At the DFT (r2SCAN) level, MgSc2Se4 [I-42d] shows a mass density of 4.30 g/cm³.
At the DFT (r2SCAN) level, Sc4C5 [Pbam] shows a mass density of 3.45 g/cm³.
At the DFT (r2SCAN) level, La₂Pd₂GeBi [No. 187] shows a mass density of 8.48 g/cm³.
According to r2SCAN+U, Co3B7O13Br [F222] has a mass density of 4.07 g/cm³.
According to r2SCAN+rVV10, C₂H₃AgN₃O₄Re [No. 2] has a mass density of 4.33 g/cm³.
According to DFT (r2SCAN), Ag₂Rh₂TiS₆ [No. 12] (remark: elastically unstable) has a mass density of 5.33 g/cm³.
At the DFT (r2SCAN) level, silver niobium oxide [No. 63] shows a mass density of 6.82 g/cm³. Experiment gives AgNbO3 (phase not stated) a density of 6.8 g/cm³ (theoretical (X-ray) density).
According to r2SCAN+rVV10, SnBi3Sb4 [Amm2] has a mass density of 8.00 g/cm³.
At the r2SCAN+rVV10 level, YSb₃ [No. 25] shows a mass density of 6.26 g/cm³.
At the DFT (r2SCAN) level, Ba₂In₆Sn₃ [No. 189] (remark: elastically unstable) shows a mass density of 6.30 g/cm³.
According to r2SCAN+rVV10, AgGe₂Te₄ [No. 111] (remark: elastically unstable) has a mass density of 5.74 g/cm³.
According to DFT (r2SCAN), Ag₂Bi₂SeS₃ [No. 44] has a mass density of 7.22 g/cm³.
At the r2SCAN+rVV10 level, AgTi₄Te₈ [No. 216] shows a mass density of 6.01 g/cm³.
At the DFT (r2SCAN) level, Ba₃BiPd₂O₉ [No. 15] shows a mass density of 7.36 g/cm³.
At the DFT (r2SCAN) level, Ca2Ti3O8 [P63mc] shows a mass density of 3.53 g/cm³.
According to DFT (r2SCAN), palladium(II,IV) fluoride [No. 167] has a mass density of 5.26 g/cm³.